DFT results

Within r²SCAN, hexagonal Zr$_3$Ti$_2$Ge$_3$ (space group P6$_3$/mcm) is found to have a number of electrons in occupied 4d states per Zr atom of 3.1, a barycentre of the filled part of the Zr 4d band referenced to the Fermi energy of -1.99 eV, a number of electrons in occupied 3d states per Ti atom of 2.9, a barycentre of the filled part of the Ti 3d band referenced to the Fermi energy of -1.46 eV, a number of electrons in occupied 4s states per Ge atom of 1.3 and a barycentre of the filled part of the Ge 4s band referenced to the Fermi energy of -9.07 eV.
Within r²SCAN, rhombohedral Au$_2$SnGe (space group R$\bar{3}$m) is found to have a number of electrons in occupied 4s states per Ge atom of 1.8, a barycentre of the filled part of the Ge 4s band referenced to the Fermi energy of -8.26 eV, a number of electrons in occupied 4p states per Ge atom of 2.7 and a barycentre of the filled part of the Ge 4p band referenced to the Fermi energy of -3.65 eV.
Within r2SCAN+U, cubic Ca$_3$FeScSi$_3$O$_{12}$ (space group Ia$\bar{3}$) is found to have a number of electrons in occupied 2p states per O atom of 5.2 and an O 2p-band center vs. VBM (occupied states) of -2.30 eV.
Mg3Ti3In2 (space group Pm) was studied in r²SCAN, where its number of electrons in occupied 3d states per Ti atom equals 3.0, its barycentre of the filled part of the Ti 3d band referenced to the Fermi energy equals -1.28 eV, its number of electrons in occupied 5s states per In atom equals 1.4, its barycentre of the filled part of the In 5s band referenced to the Fermi energy equals -6.11 eV, its number of electrons in occupied 5p states per In atom equals 3.2 and its barycentre of the filled part of the In 5p band referenced to the Fermi energy equals -2.49 eV.
Within r2SCAN+rVV10, triclinic C$_{11}$H$_8$Fe$_2$O$_8$S$_3$ (space group P$\bar{1}$) is found to have a number of electrons in occupied 2p states per O atom of 4.4, an O 2p-band center vs. VBM (occupied states) of -5.90 eV, a number of electrons in occupied 3p states per S atom of 3.9 and a S 3p-band center vs. VBM (occupied states) of -3.12 eV.
Gd2InGe2 (space group P4/mbm) was studied in r²SCAN, where its number of electrons in occupied 5p states per In atom equals 1.9, its barycentre of the filled part of the In 5p band referenced to the Fermi energy equals -3.12 eV, its number of electrons in occupied 4s states per Ge atom equals 1.3, its barycentre of the filled part of the Ge 4s band referenced to the Fermi energy equals -8.78 eV, its number of electrons in occupied 4p states per Ge atom equals 2.9 and its barycentre of the filled part of the Ge 4p band referenced to the Fermi energy equals -2.91 eV.
cubic VWMo$_2$ (space group Fm$\bar{3}$m) was studied in r²SCAN, where its number of electrons in occupied 3d states per V atom equals 3.8, its barycentre of the filled part of the V 3d band referenced to the Fermi energy equals -1.81 eV, its number of electrons in occupied 5d states per W atom equals 4.9, its barycentre of the filled part of the W 5d band referenced to the Fermi energy equals -2.81 eV, its number of electrons in occupied 4d states per Mo atom equals 5.3 and its barycentre of the filled part of the Mo 4d band referenced to the Fermi energy equals -2.57 eV.
Within r²SCAN, tetragonal Y$_5$AlSi$_2$ (space group I4/mcm) is found to have a number of electrons in occupied 4d states per Y atom of 2.0, a barycentre of the filled part of the Y 4d band referenced to the Fermi energy of -1.77 eV, a number of electrons in occupied 3p states per Al atom of 2.7, a barycentre of the filled part of the Al 3p band referenced to the Fermi energy of -1.45 eV, a number of electrons in occupied 3p states per Si atom of 3.1 and a barycentre of the filled part of the Si 3p band referenced to the Fermi energy of -2.43 eV.
Within r²SCAN, tetragonal Ca$_2$YCu$_2$ (space group P4/mbm) is found to have a number of electrons in occupied 4d states per Y atom of 2.4, a barycentre of the filled part of the Y 4d band referenced to the Fermi energy of -1.22 eV, a number of electrons in occupied 3d states per Cu atom of 9.8 and a barycentre of the filled part of the Cu 3d band referenced to the Fermi energy of -3.01 eV.
CsZnPO4 (space group Pna21) was studied in r²SCAN, where its number of electrons in occupied 5p states per Cs atom equals 6.0, its Cs 5p-band center vs. VBM (occupied states) equals -6.16 eV, its number of electrons in occupied 3d states per Zn atom equals 9.9, its Zn 3d-band center vs. VBM (occupied states) equals -3.86 eV, its number of electrons in occupied 3p states per P atom equals 1.1 and its P 3p-band center vs. VBM (occupied states) equals -4.81 eV.
Within r2SCAN+rVV10, tetragonal RbAl(NH$_2$)$_4$ (space group P4/n) is found to have a number of electrons in occupied 1s states per H atom of 0.4 and a H 1s-band center vs. VBM (occupied states) of -5.90 eV.
tetragonal NdCoIn$_5$ (space group P4/mmm) was studied in r²SCAN, where its number of electrons in occupied 5d states per Nd atom equals 2.6, its barycentre of the filled part of the Nd 5d band referenced to the Fermi energy equals -2.39 eV, its number of electrons in occupied 3d states per Co atom equals 8.0, its barycentre of the filled part of the Co 3d band referenced to the Fermi energy equals -1.37 eV, its number of electrons in occupied 5s states per In atom equals 1.1 and its barycentre of the filled part of the In 5s band referenced to the Fermi energy equals -5.74 eV.
orthorhombic La$_3$Co$_2$Ge$_7$ (space group Cmmm) was studied in r²SCAN, where its number of electrons in occupied 4s states per Ge atom equals 1.4, its barycentre of the filled part of the Ge 4s band referenced to the Fermi energy equals -8.40 eV, its number of electrons in occupied 4p states per Ge atom equals 2.7 and its barycentre of the filled part of the Ge 4p band referenced to the Fermi energy equals -2.85 eV.
triclinic C$_{14}$H$_{26}$CoO$_6$ (space group P$\bar{1}$) was studied in r2SCAN+rVV10, where its number of electrons in occupied 2p states per O atom equals 4.7 and its O 2p-band center vs. VBM (occupied states) equals -5.27 eV.
Within r²SCAN, hexagonal NbPtGa (space group P6$_3$/mmc) is found to have a number of electrons in occupied 4d states per Nb atom of 4.2, a barycentre of the filled part of the Nb 4d band referenced to the Fermi energy of -2.81 eV, a number of electrons in occupied 5d states per Pt atom of 8.8, a barycentre of the filled part of the Pt 5d band referenced to the Fermi energy of -4.26 eV, a number of electrons in occupied 4s states per Ga atom of 1.1 and a barycentre of the filled part of the Ga 4s band referenced to the Fermi energy of -7.70 eV.
orthorhombic Rb$_3$Np$_2$O$_5$F$_2$ (space group Cmmm) was studied in r2SCAN+U, where its number of electrons in occupied 2p states per O atom equals 4.7, its O 2p-band center vs. VBM (occupied states) equals -2.73 eV, its number of electrons in occupied 2p states per F atom equals 5.7 and its F 2p-band center vs. VBM (occupied states) equals -4.52 eV.